Calculations on the reaction CH3NH2* → CH2NH2* + H* on Mo(110) with optB88-vdW//rev-vdW-DF2 (remark: the same calculation in rev-vdW-DF2 missed its lab check) yield an E$_{TS}$ − E$_{IS}$, with the adsorbed reactant as initial state of 0.78 eV and a transition-state level on the energy profile, with the gas-phase reactant as zero of -0.52 eV.
Calculations on the reaction SiN(CH3)2* → N(CH3)2* + Si* on Ni/Si-terminated NiSi(111) with rev-vdW-DF2 (remark: this method missed its lab check) yield an E$_{TS}$ − E$_{IS}$, with the adsorbed reactant as initial state of 0.31 eV.
Calculations on the reaction chain-C6* → 2 CCC* on Al-terminated θ-CuAl2(001) (chain-C6: a chain of bare carbon atoms) with r²SCAN+rVV10//rev-vdW-DF2 (remark: the same calculation in rev-vdW-DF2 missed its lab check; a much lower path may exist) yield an E$_{TS}$ − E$_{IS}$, with the adsorbed reactant as initial state of 1.67 eV.
Calculations on the reaction Zr(CH3)(Cp)* → Zr(CH3)* + (Cp)* on Si-terminated ZrSi2(021) (axes c < a < b) with rev-vdW-DF2 (remark: this method missed its lab check) yield an E$_{TS}$ − E$_{IS}$, with the adsorbed reactant as initial state of 2.14 eV.
With optB88-vdW//rev-vdW-DF2, we obtain for the reaction SiBr2* → SiBr* + Br* on Si-terminated TiSi(210) (axes b < c < a) (remark: the same calculation in rev-vdW-DF2 missed its lab check) an E$_{TS}$ − E$_{IS}$, with the adsorbed reactant as initial state of 0.09 eV and a transition-state level on the energy profile, with the gas-phase reactant as zero of -2.55 eV.
Calculations on the reaction SiHI$_{3}$* → SiHI$_{2}$* + I* on Ru/Si-terminated CsCl-type RuSi(110) with rev-vdW-DF2 (remark: this method missed its lab check; it probably has a faster way to split; DFT didn't follow the whole path) yield an E$_{TS}$ − E$_{IS}$, with the adsorbed reactant as initial state of 0.06 eV and a transition-state level on the energy profile, with the gas-phase reactant as zero of -1.08 eV.
With RPBE//rev-vdW-DF2, we obtain for the reaction Co(PF3)2* → Co(PF3)* + PF3* on Co(0001) (remark: a bond is so stretched that an adsorbate may be little more than its pieces; a ligand is bound by another atom than usual; the saddle is mainly another motion than the bond's breaking; further bonds break past the saddle) an E$_{TS}$ − E$_{IS}$, with the adsorbed reactant as initial state of 0.16 eV.
With r²SCAN+rVV10//rev-vdW-DF2, we obtain for the reaction HCl* → Cl* + H* on Si-terminated C54-TiSi2(111) precovered with 10.3 Cl per nm² (supercell area of 1.36 nm²) (remark: the same calculation in rev-vdW-DF2 missed its lab check on clean surfaces' barriers; the surface itself rearranges; the layer rearranges into a lower form than its reference; an adsorbed state may be short-lived; the layer has a lower arrangement that the search missed; counts from the reactant's rearranged layer; may include a further rebuilding of the surface; the saddle is mainly another motion than the bond's breaking) an E$_{TS}$ − E$_{IS}$, with the adsorbed reactant as initial state of 0.68 eV and a transition-state energy relative to the separately adsorbed products of 1.55 eV.
Calculations on Mo–O bond scission of MoO* to Mo* + O* over the Si termination of Mo$_{5}$Si$_{3}$(110) with RPBE//rev-vdW-DF2 (remark: the saddle has no imaginary mode on a rigid slab) yield an E$_{TS}$ − E$_{IS}$, with the adsorbed reactant as initial state of 0.96 eV.
Calculations on the reaction CF2O* → CFO* + F* on Rh(211) with optB88-vdW//rev-vdW-DF2 (remark: the same calculation in rev-vdW-DF2 missed its lab check) yield an E$_{TS}$ − E$_{IS}$, with the adsorbed reactant as initial state of 0.21 eV and a transition-state level on the energy profile, with the gas-phase reactant as zero of -0.70 eV.
With RPBE//rev-vdW-DF2, we obtain for the dissociation of SiHOCH(CH$_{2}$N(CH$_{3}$)$_{2}$)(CH$_{3}$)* into SiOCH(CH$_{2}$N(CH$_{3}$)$_{2}$)(CH$_{3}$)* and H* on Ni(111) an E$_{TS}$ − E$_{IS}$, with the adsorbed reactant as initial state of 0.05 eV.
With r²SCAN+rVV10//rev-vdW-DF2, we obtain for the reaction CH3O* → HCHO* + H* on Mo/N-terminated β-Mo2N(001) (remark: the same calculation in rev-vdW-DF2 missed its lab check) an E$_{TS}$ − E$_{IS}$, with the adsorbed reactant as initial state of 0.79 eV.
Calculations on the reaction Ru(C2H5)Cp(CO)2* → Ru(C2H5)Cp(CO)* + CO* on Ru(10-15) with RPBE//rev-vdW-DF2 yield an E$_{TS}$ − E$_{IS}$, with the adsorbed reactant as initial state of 0.01 eV and a transition-state level on the energy profile, with the gas-phase reactant as zero of -0.68 eV.
With optB88-vdW//rev-vdW-DF2, we obtain for the surface dissociation step Ti(NH)Br$_{3}$* + * → TiNBr$_{3}$* + H* on N/Ti-terminated TiN(100) (remark: the same calculation in rev-vdW-DF2 missed its lab check) an E$_{TS}$ − E$_{IS}$, with the adsorbed reactant as initial state of 1.61 eV.
Calculations on the surface dissociation step CH$_{3}$CH$_{2}$CH$_{3}$* + * → CH$_{3}$CH$_{2}$CH$_{2}$* + H* on Al/Ir-terminated IrAl(110) with rev-vdW-DF2 (remark: this method missed its lab check) yield an E$_{TS}$ − E$_{IS}$, with the adsorbed reactant as initial state of 0.67 eV and a transition-state level on the energy profile, with the gas-phase reactant as zero of 0.31 eV.
With r²SCAN+rVV10//rev-vdW-DF2, we obtain for transfer of the CH$_{3}$C(O)CHC(CH$_{2}$)O ligand from adsorbed Pt(CH$_{3}$C(O)CHC(CH$_{2}$)O) to the Pt(111) surface, giving Pt* and CH$_{3}$C(O)CHC(CH$_{2}$)O* (remark: the same calculation in rev-vdW-DF2 missed its lab check) an E$_{TS}$ − E$_{IS}$, with the adsorbed reactant as initial state of 1.00 eV.
With rev-vdW-DF2, we obtain for the reaction Al(CH3)* → Al* + CH3* on Al/Sc-terminated Al3Sc(111) precovered with 9.5 C per nm² (supercell area of 1.16 nm²) (remark: this method missed its lab check on clean surfaces' barriers; the surface itself rearranges; the layer rearranges into a higher form than its reference, and a lower one may exist; the layer has a lower arrangement that the search missed; the barrier may be far too high, as the path may not begin at the reactant's lowest pose; may include a further rebuilding of the surface; the top lies below the separated reactants or products) an E$_{TS}$ − E$_{IS}$, with the adsorbed reactant as initial state of 0.81 eV.
Calculations on the reaction Ti(N(CH3)2)2Cl* → Ti(N(CH3)2)Cl* + N(CH3)2* on Al-terminated γ-TiAl(110) with RPBE//rev-vdW-DF2 (remark: may include the slab's own magnetism) yield an E$_{TS}$ − E$_{IS}$, with the adsorbed reactant as initial state of 0.86 eV.
With r²SCAN+rVV10//rev-vdW-DF2, we obtain for the ligand-loss step Al(CH$_{3}$CH(CH$_{2}$)CH$_{3}$)3Br(ad) → Al(CH$_{3}$CH(CH$_{2}$)CH$_{3}$)2Br(ad) + CH$_{3}$CH(CH$_{2}$)CH$_{3}$(ad) on the Al-terminated Al$_{3}$Ti(110) slab (remark: the same calculation in rev-vdW-DF2 missed its lab check; only an estimate, as no saddle converged) an E$_{TS}$ − E$_{IS}$, with the adsorbed reactant as initial state of 0.50 eV.
Calculations on the reaction Ru(Me-amd)(CO)* → Ru(CO)* + Me-amd* on Al-terminated RuAl(100) (Me-amd: N,N'-dimethylacetamidinate) with RPBE//rev-vdW-DF2 yield an E$_{TS}$ − E$_{IS}$, with the adsorbed reactant as initial state of 0.55 eV.
With rev-vdW-DF2, we obtain for dissociation of adsorbed CNH into CN* and H* on Al-terminated Al$_{3}$Ta(110) (remark: this method missed its lab check) an E$_{TS}$ − E$_{IS}$, with the adsorbed reactant as initial state of 1.04 eV.
Calculations on SiH$_{3}$SiH$_{2}$* → SiH$_{3}$* + SiH$_{2}$* on Cu(111) with optB88-vdW//rev-vdW-DF2 (remark: the same calculation in rev-vdW-DF2 missed its lab check) yield an E$_{TS}$ − E$_{IS}$, with the adsorbed reactant as initial state of 0.15 eV.
Calculations on the surface dissociation step NCH$_{2}$CH$_{2}$N* + * → NCH$_{2}$CHN* + H* on Al/Ni-terminated NiAl(110) with rev-vdW-DF2 (remark: this method missed its lab check) yield an E$_{TS}$ − E$_{IS}$, with the adsorbed reactant as initial state of 0.92 eV.
With r²SCAN+rVV10//rev-vdW-DF2, we obtain for the reaction Rh(acac)* → Rh(CH3C(O)CHC(CH2)O)* + H* on Si-terminated MnP-type RhSi(011) (axes b < a < c) (acac: acetylacetonate) (remark: the same calculation in rev-vdW-DF2 missed its lab check; the barrier may be too low, as DFT didn't follow the whole path; the top lies below the separated reactants or products) an E$_{TS}$ − E$_{IS}$, with the adsorbed reactant as initial state of 0.47 eV.
Calculations on the reaction SiClN(CH3)2* → SiN(CH3)2* + Cl* on Si-terminated hexagonal MoSi2(10-11) with RPBE//rev-vdW-DF2 yield an E$_{TS}$ − E$_{IS}$, with the adsorbed reactant as initial state of 0.43 eV.
Calculations on the reaction Ir(cyclo[CCHCHCHCH])* → Ir* + cyclo[CCHCHCHCH]* on Si-terminated IrSi(011) (axes b < a < c) with rev-vdW-DF2 (remark: this method missed its lab check; the saddle has no imaginary mode on a rigid slab) yield an E$_{TS}$ − E$_{IS}$, with the adsorbed reactant as initial state of 1.57 eV.
Calculations on the reaction SiBrCl2* → SiCl2* + Br* on Si-terminated TaSi2(10-12) with optB88-vdW//rev-vdW-DF2 (remark: the same calculation in rev-vdW-DF2 missed its lab check) yield an E$_{TS}$ − E$_{IS}$, with the adsorbed reactant as initial state of 0.17 eV.
Calculations on the reaction Si(CH3)3(OC(CF3)(CHC(CF3)(O)))* → hfac* + Si(CH3)3* on Ir(111) (hfac: hexafluoroacetylacetonate) with r²SCAN+rVV10//rev-vdW-DF2 (remark: the same calculation in rev-vdW-DF2 missed its lab check) yield an E$_{TS}$ − E$_{IS}$, with the adsorbed reactant as initial state of 1.26 eV and a transition-state level on the energy profile, with the gas-phase reactant as zero of -1.55 eV.
Calculations on the reaction (Cp)* → CHCHCHCHCH* on Si-terminated PtSi(011) (axes b < a < c) with optB88-vdW//rev-vdW-DF2 (remark: the same calculation in rev-vdW-DF2 missed its lab check) yield an E$_{TS}$ − E$_{IS}$, with the adsorbed reactant as initial state of 1.66 eV.
With RPBE//rev-vdW-DF2, we obtain for CH$_{3}$NH$_{2}$* dissociation into CH$_{3}$* and NH$_{2}$* on the Al/Rh-terminated RhAl(110) surface an E$_{TS}$ − E$_{IS}$, with the adsorbed reactant as initial state of 2.20 eV and a transition-state level on the energy profile, with the gas-phase reactant as zero of 1.71 eV.
With RPBE//rev-vdW-DF2, we obtain for the reaction Ta((CH3)3CNH2)N* → TaN* + (CH3)3CNH2* on N-terminated ε-TaN(10-11) an E$_{TS}$ − E$_{IS}$, with the adsorbed reactant as initial state of 1.66 eV.
With r²SCAN+rVV10//rev-vdW-DF2, we obtain for dissociation of adsorbed CH$_{3}$CCH$_{3}$ into CH$_{3}$CCH$_{2}$* and H* on Si-terminated NiSi$_{2}$(111) (remark: the same calculation in rev-vdW-DF2 missed its lab check) an E$_{TS}$ − E$_{IS}$, with the adsorbed reactant as initial state of 0.40 eV.